DFT results

calcium sulfide (CaS) in R-3m, no. 166, neutral vacant S site, biaxial ε∥ = +1.2% on (111), 32 atoms/cell | DFT (PBE) | mean radial displacement of the defect's first coordination shell (positive outward): -0.002 angstrom | greatest distance moved by any host atom: 0.007 angstrom
Hg3AsSe3SI in P63mc, no. 186, neutral Se antisite on the Hg site, simulation box of 36 atoms | DFT (PBE) | mean radial displacement of the defect's first coordination shell (positive outward): -0.004 angstrom | greatest distance moved by any host atom: 1.025 angstrom
LuThAl6 in P-6m2, no. 187, neutral Lu antisite on the Al site (12-fold site), simulation box of 24 atoms | DFT (r2SCAN) | mean radial displacement of the defect's first coordination shell (positive outward): 0.030 angstrom | greatest distance moved by any host atom: 0.248 angstrom
Ti5Al2C3 in R-3m, no. 166, neutral Al antisite on the Ti site (site 3 of 3), simulation box of 40 atoms | DFT (LDA) | mean radial displacement of the defect's first coordination shell (positive outward): 0.030 angstrom | greatest distance moved by any host atom: 0.030 angstrom